Simulation summary

At the rev-vdW-DF2//r2SCAN+rVV10 level, tris(acetylacetonato)ruthenium adsorbed on a full inhibitor layer of acetic acid (bound by AcOH + OH* → C2H3O2* + H2O; 3.4 per nm²), less one molecule per cell, on amorphous SiO2 with 4.1 OH per nm² (1.45 nm² cell) (remark: not checked against measurements; crowded by its periodic images; one patch of a glass that a learned potential made; the slab has a lower form) shows an adsorption energy for molecular (undissociated) adsorption, negative if favourable of -1.03 eV.
According to optB88-vdW//r2SCAN+rVV10, H2 adsorbed on amorphous WO3 with 4.1 OH per nm² (a model of tungsten's native oxide), carrying the product of Mo(CO)6 → Mo(CO)5* + CO (lateral cell area: 1.46 nm²) (remark: not checked against measurements; one patch of a glass that a learned potential made; the precursor's own reaction is doubtful) has an adsorption energy for molecular (undissociated) adsorption, negative if favourable of -0.15 eV.
According to rev-vdW-DF2//r2SCAN+rVV10, butanal adsorbed on AlN(0001) with 75% of the surface Al atoms bearing NH$_2$ and 25% bearing NH$_3$ (lateral cell area: 1.00 nm²) (remark: not checked against measurements; a lower, reacted state exists; the polar slab has an unscreened field) has an adsorption energy for molecular (undissociated) adsorption, negative if favourable of -0.43 eV.
According to HSE06-D3(BJ)//r2SCAN+rVV10, dicarbonyl(methylcyclopentadienyl)(nitrosyl)molybdenum adsorbed on a full inhibitor layer of aniline (bound by aniline + OH* → C6H6N* + H2O; 4.5 per nm²) on amorphous Al2O3 with 7.2 OH per nm² (1.11 nm² cell) (remark: not checked against measurements; one patch of a glass that a learned potential made; the slab has a lower form) has an adsorption energy for molecular (undissociated) adsorption, negative if favourable of -0.64 eV.